r2SCAN gives ZnMn3Cr8S16 (R3m, no. 160) a total magnetic moment per atom of 0.68 μ_B/atom.
r2SCAN gives K4Ru2OF10 (I4/mmm, no. 139) a total magnetic moment per atom of 0.00 μ_B/atom.